Calculated properties

Formula; Space group; Case; Theory; Remark; Result
monoclinic HfO₂; -; Br_O, charge +2, spin 1/2, on the O site with 3 Hf at a mean 2.08 Å, about C1 symmetry, nucleus: O with 3 Hf at 2.08 to 2.14 Å, 5.29 Å from the atom with the most spin; r²SCAN on HSE06 geometries; this charge is never the stable one; "CQ(¹⁷O) 2.06 MHz; atomic spin population (Voronoi partitioning) 0.028 electrons"
aluminum nitride AlN; -; (Be_Al–Si_Al) defect complex, charge +1, spin 1/2, about Cs symmetry, nucleus: Al with 4 N at 1.87 to 1.90 Å, 1.89 Å from the atom with the most spin, mean of 2 alike; r²SCAN on HSE06 geometries; the isotropic part lacks core polarization; "a_iso(²⁷Al) -27.2 MHz; axial part b of the aluminum-27 hyperfine interaction (A∥ = A_iso + 2b) 0.74 MHz"
the reactant complex of the gas-phase abstraction Nb(CH3)3Cl2 + NH2 → Nb(CH2)(CH3)2Cl2 + NH3; -; doublet; r²SCAN-D4//ωB97X-D3(BJ); not checked against measurements; enthalpy minus the summed enthalpies of the isolated reactants, all at 298 K -53.9 kJ/mol
Zn diffusion along the Σ13 (320)[001] symmetric tilt grain boundary in fcc Cu; -; -; RPBE; "the same calculation in r2SCAN missed its lab check; may depend on the cell's width"; Em of the Zn interstitial/interstitialcy along [23̄0] 1.24 eV
C dangling bond (backed by three C, a C on a Si site of the top layer) with added NH2 near the interface of SiO2 on the polar faces of 4H-SiC (model 4); -; 1.1 Å into the 4H-SiC from its (0001) silicon-face interface with SiO₂ (interface 1); HSE06; "one site in one model; the site was built around H, so may be tight; a lower structure may be missing; its depth differs with its charge; not checked against measurements"; "passivation reaction energy (negative if exothermic) exchanging atoms with N2 molecules and H2 molecules (Fermi level at mid-gap of 4H-SiC) -1.71 eV; passivation reaction energy (negative if exothermic) from NH₃, releasing 1/2 H₂, Fermi level at mid-gap of 4H-SiC -0.60 eV"
α-quartz SiO2; P3221; Zr on Si's site next to interstitial H, net spin 1 μB at charge 0 and 0 μB at charge -1, in a metastable form at charge -1; HSE06; "one charge is never the lowest (negative U); such energies were too low in their lab check"; "vertical photoionization energy for electron emission from charge state -1 5.34 eV; classical (Franck-Condon) emission energy for radiative hole capture at charge -1 2.48 eV"
reaction Co(iPr-dad)2(g) + 2 SiH3CH3(g) → CoSi2(s) + 2 CH3CCH(g) + 4 C2H4(g) + 4 HCN(g) + 8 H2(g); -; iPr-dad: 1,4-diisopropyl-1,4-diazabutadiene; ωB97M(2) with measured sublimation enthalpies and rev-vdW-DF2's formation energy of the solid; the same calculation in ωB97M-V missed its lab check; heat of reaction at 298 K (ΔH) 11.47 eV
RuSi; Pm-3m; Pd migration by the vacancy mechanism, on Ru's site, paired with a vacancy of Ru; r²SCAN; -; "QTAIM (Bader) net atomic charge of Pd at the saddle point -0.71 e; m_Pd at the TS 0 μB; relaxation volume at the saddle point 5.4 Å^3; minimum Pd-Si distance at the transition state 2.52 Å; minimum Pd-Ru distance at the transition state 2.85 Å"